DFT results

cubic Mg-Ag-Zn compound MgAg2Zn [Fm-3m, No. 225], Au replacing Mg, 1 out of 8; r2SCAN+SOC (remark: doubtful); substitution energy: 0.60 eV
rhombohedral Pb4 Se1 Sn1 Te4 [R-3m, No. 166], Ga replacing Sn, 1 out of 4; SevenNet-l3i5 (machine-learned potential); substitution energy: 0.30 eV
tetragonal barium copper oxide BaCu2O2 [I41/amd, No. 141], Pb replacing Cu, 1 out of 12; mBEEF (remark: doubtful: it includes the strain energy of another functional's geometry); substitution energy: 1.10 eV
SrRh2Sn2 [Cmme], Bi substituting for Sn (5-fold site), 1 in 12; PET-MAD-S 1.6 (machine-learned potential); substitution energy: 0.58 eV
tetragonal As1 Hf1 P1 [P4/nmm, No. 129], vanadium replacing Hf, 1 out of 8; r2SCAN; substitution energy: 1.86 eV
monoclinic As2 In3 P1 [P21, No. 4], Ge replacing In (site 2 of 3), 1 out of 12; vdW-DF2 (remark: doubtful: it includes the strain energy of another functional's geometry); substitution energy: 0.87 eV
Ag5Cu [Amm2], Li substituting for Cu, 1 in 6; PBEsol; substitution energy: -0.85 eV
α-LaB3O6, In replacing B (3-fold site), 1 out of 12; HSE06; substitution energy: 4.45 eV
Zr2IrP [P-1], Nb substituting for Zr (next to 3 Ir and 4 P), 1 in 16; optB88-vdW (remark: doubtful: it includes the strain energy of another functional's geometry); substitution energy: 1.05 eV
A15 Cr3Ge, Mg replacing Ge, 1 out of 8; BEEF-vdW; substitution energy: 2.33 eV
monoclinic barium lanthanum tantalum oxide Ba2LaTaO6 [C2/m, No. 12], Pb replacing Ta, 1 out of 4; HSE06 (remark: doubtful: it includes the strain energy of another functional's geometry); substitution energy: 10.47 eV
La2ScInO6 [P21/c], Pb substituting for In, 1 in 4; r2SCAN; substitution energy: 3.27 eV
chalcopyrite ZnSnP2 [I-42d, No. 122], Ru replacing Zn, 1 out of 8; HSE06 (remark: doubtful: it includes the strain energy of another functional's geometry); substitution energy: 1.43 eV
monoclinic Al5 P1 Sb4 [Cm, No. 8], S replacing P, 1 out of 5; PET-MAD-S 1.6 (machine-learned potential); substitution energy: -0.32 eV
cubic Ta-Co-Cu-Al compound TaCoCuAl [F-43m, No. 216], Ir replacing Co, 1 out of 8; PBEsol; substitution energy: -0.60 eV
trigonal palladium thallium selenide Pd2TlSe3 [P-3m1, No. 164], Ir replacing Pd (6-fold site), 1 out of 12; r2SCAN; substitution energy: 0.40 eV